DFT results

[RPBE//rev-vdW-DF2] the reaction SiBrN(CH3)2* → SiN(CH3)2* + Br* on Si-terminated Mo3Si(110) (remark: not checked against measurements): ΔE_rxn (species adsorbed separately) = 0.24 eV
[B2GP-PLYP-D3(BJ)//ωB97X-D3(BJ)] gaseous BF2Br, name: bromodifluoroborane (remark: not checked against measurements; the ion is at best metastable): AEA = 0.02 eV, vertical detachment energy of the anion = 1.77 eV